Task: estimate the PBEsol result for a sheet of WMoSe4.
Answer: hole effective mass (harmonic mean over directions) 0.534 mₑ

Task: estimate the GLLB-SC result for a sheet of ordered GeS0.25Se0.25Te0.5.
Answer: hole effective mass (harmonic mean over directions) 0.162 mₑ

Q: What does GLLB-SC give for ordered In0.5Ga0.25Al0.25P in P-4m2 (+1% equibiaxial strain in (001))?
A: The hole effective mass (harmonic mean over directions) is 0.260 mₑ.

Task: estimate the GLLB-SC result for kalsilite (KAlSiO4) in P63.
Answer: hole effective mass (harmonic mean over directions) 2.674 mₑ

Task: estimate the LDA result for ordered Mg0.8Zn0.2O in I4/mmm.
Answer: hole effective mass (harmonic mean over directions) 0.798 mₑ

Q: What does PBE give for pyrochlore-type indium disilicate?
A: The hole effective mass (harmonic mean over directions) is 1.672 mₑ.

Q: What does PW91 give for TlGaSeTe in Fmmm?
A: The hole effective mass (harmonic mean over directions) is 0.376 mₑ.

Task: estimate the RPBE result for hafnium diselenide (HfSe2) in I-42d (remark: doubtful).
Answer: hole effective mass (harmonic mean over directions) 1.987 mₑ

Q: What does PBEsol give for BaFe2ZrO6 in R3?
A: The hole effective mass (harmonic mean over directions) is 2.766 mₑ and the largest local spin magnetic moment μ_spin is 3.642 Bohr magnetons.

Task: estimate the PBE result for InAlO3 in R3c (remark: doubtful).
Answer: hole effective mass (harmonic mean over directions) 2.674 mₑ

Q: What does PBEsol give for Pb2ZrTiO6 in Pmm2 (remark: doubtful)?
A: The hole effective mass (harmonic mean over directions) is 0.511 mₑ.

Task: estimate the rSCAN result for TiSiC2 in R3m.
Answer: hole effective mass (harmonic mean over directions) 1.371 mₑ

Task: estimate the PBEsol result for zinc metasilicate (ZnSiO3) in Cm (+1% axial strain in the [001] direction) (remark: doubtful).
Answer: hole effective mass (harmonic mean over directions) 1.449 mₑ

Q: What does PBE+D3(BJ) give for CsCNS in Pnma (+1% equibiaxial strain in (001))?
A: The hole effective mass (harmonic mean over directions) is 4.816 mₑ.

Task: estimate the r2SCAN result for GaCrO3 in R3c.
Answer: hole effective mass (harmonic mean over directions) 2.952 mₑ and largest local spin magnetic moment μ_spin 2.906 Bohr magnetons

Task: estimate the LDA result for CdSn3O4 in P4mm (in the unit cell of MgSn3O4) (remark: doubtful: the gap is so narrow that the bands may be inverted).
Answer: hole effective mass (harmonic mean over directions) 0.764 mₑ

Task: estimate the PBEsol result for In6P3As2Sb in P-4m2 (6 GPa) (remark: doubtful: the gap is so narrow that the bands may be inverted).
Answer: hole effective mass (harmonic mean over directions) 0.073 mₑ

Task: estimate the r2SCAN result for tantalum(V) oxide (Ta2O5) in Pmmn (uniaxial strain ∥ [010]: -2.25%, transverse dimensions constant).
Answer: hole effective mass (harmonic mean over directions) 2.175 mₑ, E_strain 8.256 meV/atom and uniaxial tensile stress (negative in compression) -8.577 GPa

Q: What does LDA give for SnSi2O6 in C222 (2 GPa) (remark: doubtful)?
A: The hole effective mass (harmonic mean over directions) is 1.775 mₑ.

Q: What does PBEsol give for TiSi2GeO8 in P-1?
A: The hole effective mass (harmonic mean over directions) is 1.464 mₑ, the GH is 155.1 GPa, the VRH Young's modulus is 387.5 GPa, the Poisson's ratio (Voigt–Reuss–Hill average) is 0.249 and the vL (polycrystal) is 9.873 km s⁻¹.

Q: What does r2SCAN give for K2SbNbO6 in Pmm2 (remark: doubtful)?
A: The hole effective mass (harmonic mean over directions) is 1.234 mₑ.

Q: What does LDA give for ordered WSe0.25Te1.75 in P3m1?
A: The hole effective mass (harmonic mean over directions) is 1.169 mₑ.

Q: What does PBE+D3(BJ) give for Mg2Hg2OF6 in Pmmn?
A: The hole effective mass (harmonic mean over directions) is 3.295 mₑ.

Task: estimate the GLLB-SC result for ordered Ga0.25Al0.75N in C2/m.
Answer: hole effective mass (harmonic mean over directions) 0.598 mₑ